Calculated properties

HSE06+D3 run on MoS2 (space group P-6m2) finished: formation energy = -0.93 eV/atom [experimental value: MoS2 (P63/mmc): formation enthalpy = -65.8 kcal/mol (298 K, crystalline, fluorine bomb calorimetry)]
r2SCAN run on NaBO2 (space group R-3c) finished: static dielectric constant = 6.8